First-principles data

Task: estimate the r²SCAN+rVV10 result for P63/mmc MgMoN2(0001) on Pnnm OsP2(010), fit 2.
Answer: ideal work of separation (W_sep) 1.61 J/m2, shortest nearest-neighbour distance across the interface 2.67 Å and interface dipole -2.19 eV

Q: What does r²SCAN+rVV10 give for P63/mmc Ti2GaN(0001) on P63/mmc Mg(0001)?
A: The ideal work of separation (W_sep) is 2.64 J/m2, the shortest nearest-neighbour distance across the interface is 2.78 Å and the contact potential difference (CPD) is 1.01 eV.

Task: estimate the r²SCAN+rVV10 result for ZnCr2O4 (100) on a NaYS2 (10-14) substrate.
Answer: ideal work of separation (W_sep) 1.31 J/m2, shortest nearest-neighbour distance across the interface 2.15 Å and interface dipole 1.04 eV

Q: What does r²SCAN+rVV10 give for Cmce Ga(111) on Pm-3m Ti3InN(110)?
A: The ideal work of separation (W_sep) is 3.90 J/m2, the shortest nearest-neighbour distance across the interface is 2.69 Å and the contact potential difference (CPD) is 0.886 eV.

Task: estimate the r²SCAN+rVV10 result for I-4 ZnGa2Te4(100) on P63cm YInO3(10-10).
Answer: ideal work of separation (W_sep) 0.389 J/m2, shortest nearest-neighbour distance across the interface 2.78 Å and interface dipole 0.308 eV

Q: What does r²SCAN+rVV10 give for Ia-3 Sc2O3(100) on F-43m GaN(100)?
A: The ideal work of separation (W_sep) is 2.89 J/m2, the shortest nearest-neighbour distance across the interface is 1.81 Å and the interface dipole is -0.989 eV.

Task: estimate the r²SCAN+rVV10 result for AgBr (100) on a WSe2 (0001) substrate, lattice match 2.
Answer: ideal work of separation (W_sep) 0.392 J/m2, shortest nearest-neighbour distance across the interface 3.40 Å and interface dipole 0.472 eV

Q: What does r²SCAN+rVV10 give for Pm-3m Ca3SnO(110) on F-43m GaP(110)?
A: The ideal work of separation (W_sep) is 1.10 J/m2, the shortest nearest-neighbour distance across the interface is 2.71 Å and the interface dipole is -2.18 eV.

Q: What does r²SCAN+rVV10 give for NiAl(110) on AlF3(10−10) (rhombohedral trifluoride structure) (remark: this method failed a lab check: a work of adhesion's change between two substrates)?
A: The separation work is 0.190 J/m2, the W_adh (upper limit 2 × metal surface energy) is 0.188 J/m2 and the Young's contact angle is 155 degrees.

Q: What does r²SCAN+rVV10 give for RuSe2 (100) on a PbS (100) substrate?
A: The ideal work of separation (W_sep) is 1.05 J/m2, the shortest nearest-neighbour distance across the interface is 2.47 Å and the interface dipole is 1.02 eV.

Q: What does r²SCAN+rVV10 give for P42/mnm TiO2(100) on I4/mcm SrS2(100)?
A: The ideal work of separation (W_sep) is 0.640 J/m2, the shortest nearest-neighbour distance across the interface is 2.46 Å and the interface dipole is 0.923 eV.

Task: estimate the r²SCAN+rVV10 result for C2/m Nb2Se(100) on F-43m GaAs(110) (remark: this method failed a lab check: work of separation).
Answer: ideal work of separation (W_sep) 1.12 J/m2

Task: estimate the r²SCAN+rVV10 result for BaCl2 (100) on a ZnTe (110) substrate.
Answer: ideal work of separation (W_sep) 0.397 J/m2, shortest nearest-neighbour distance across the interface 2.41 Å and interface dipole -0.368 eV

Task: estimate the r²SCAN+rVV10 result for Al (110) on a BaNiF6 (11-20) substrate (remark: this method failed a lab check: work of separation).
Answer: ideal work of separation (W_sep) 3.15 J/m2

Task: estimate the r²SCAN+rVV10 result for F-43m GaP(100) on P42/nmc HfO2(001).
Answer: ideal work of separation (W_sep) 0.545 J/m2, shortest nearest-neighbour distance across the interface 1.95 Å and interface dipole 0.483 eV

Q: What does r²SCAN+rVV10 give for Pm-3m PrB6(111) on Fm-3m Cu(111)?
A: The ideal work of separation (W_sep) is 2.22 J/m2, the shortest nearest-neighbour distance across the interface is 2.05 Å and the contact potential difference (CPD) is -0.860 eV.

Task: estimate the r²SCAN+rVV10 result for AgInSe2 (110) on an InGaAs2 (100) [zincblende (110)] substrate.
Answer: ideal work of separation (W_sep) 1.15 J/m2, shortest nearest-neighbour distance across the interface 2.45 Å and interface dipole 0.142 eV

Task: estimate the r²SCAN+rVV10 result for LaSeF (0001) on a Cu2ZnSiS4 (010) substrate.
Answer: ideal work of separation (W_sep) 0.205 J/m2, shortest nearest-neighbour distance across the interface 2.93 Å and interface dipole 0.112 eV

Task: estimate the r²SCAN+rVV10 result for cubic ZnS (110) on a Ta3N5 (001) substrate, lattice match 2.
Answer: ideal work of separation (W_sep) 1.43 J/m2, shortest nearest-neighbour distance across the interface 1.97 Å and interface dipole 0.978 eV

Task: estimate the r²SCAN+rVV10 result for ThRh3 (100) on a Cu (100) substrate.
Answer: ideal work of separation (W_sep) 4.01 J/m2, shortest nearest-neighbour distance across the interface 2.51 Å and contact potential difference (CPD) 0.172 eV

Q: What does r²SCAN+rVV10 give for hexagonal CdS (11-20) on a Bi2MgO6 (100) substrate?
A: The ideal work of separation (W_sep) is 1.24 J/m2, the shortest nearest-neighbour distance across the interface is 1.61 Å and the interface dipole is -0.338 eV.

Q: What does r²SCAN+rVV10 give for BaSiN2 (010) on a Zr3GeO8 (101) substrate?
A: The ideal work of separation (W_sep) is 0.895 J/m2, the shortest nearest-neighbour distance across the interface is 2.32 Å and the interface dipole is -1.73 eV.

Q: What does r²SCAN+rVV10 give for BeS (110) on a KBr (100) substrate?
A: The ideal work of separation (W_sep) is 0.240 J/m2, the shortest nearest-neighbour distance across the interface is 2.33 Å and the interface dipole is 1.34 eV.

Task: estimate the r²SCAN+rVV10 result for Fm-3m MgO(100) on P63/mmc MgMoN2(0001), fit 3.
Answer: ideal work of separation (W_sep) 1.28 J/m2, shortest nearest-neighbour distance across the interface 1.89 Å and interface dipole -1.58 eV